Calculated properties

[rev-vdW-DF2//r2SCAN+rVV10] bare Mo(110) slab, reaction [C4H9S]* + MoOF4 → F* + [C4H9S]MoOF3* at a full inhibitor layer of butanethiol (bound by BuSH → C4H9S* + ½ H2; 5.9 per nm²), less one molecule per cell,, 1.54 nm² of surface per supercell (remark: not checked against measurements): E(adsorbed products) − E(separated reactants) = -2.91 eV, ΔEr for non-interacting reactants going to non-interacting products = 1.32 eV